VAsTe4 [C2/m, no. 12] by r²SCAN+rVV10 → V 3d orbital occupancy per atom 3.9, mean energy of the filled vanadium 3d states measured from the Fermi level -1.52 eV, As 4s orbital occupancy per atom 1.8, mean energy of the filled arsenic 4s states measured from the Fermi level -10.97 eV, As 4p orbital occupancy per atom 3.1, mean energy of the filled arsenic 4p states measured from the Fermi level -4.45 eV
NiZr5 [P4/mmm, no. 123] by DFT-r2SCAN → Zr 4d partial density of states at the Fermi level per eV per Zr atom 0.88, Ni 3d partial density of states at the Fermi level per eV per Ni atom 0.58